First-principles data

Calculations on the recoil ejection of HfF3 from the surface of fluorinated monoclinic HfO$_{2}$(001) with 7.6 bridging F per nm², then modified by replacing O with 2 F at 0.9 per nm² (single trajectory, E$_{recoil}$ = 23.94 eV, HfF$_{3}$ with its bridging ligands kicked collectively along the outward normal, 4 Hf–O + 3 F–Hf bonds to the surface, Hf depth 2.30 Å below the top atom, cell area 1.06 nm², 0 K, leaving fragment = kicked atoms + ligands still attached − any lost) with r2SCAN molecular dynamics (remark: may be off, as the trajectory didn't conserve energy well) yield a total on-site magnetic moment of the departing fragment's atoms at 109.7 fs of 0.00 μ_B, a total on-site magnetic moment of the departing fragment's atoms at 132.56 fs of 0.00 μ_B, a total on-site magnetic moment of the departing fragment's atoms at 155.92 fs of 0.00 μ_B, a total on-site magnetic moment of the departing fragment's atoms at 183.44 fs of 0.00 μ_B, a total on-site magnetic moment of the departing fragment's atoms at 214.03 fs of 0.00 μ_B and a total on-site magnetic moment of the departing fragment's atoms at 246.94 fs of 0.00 μ_B.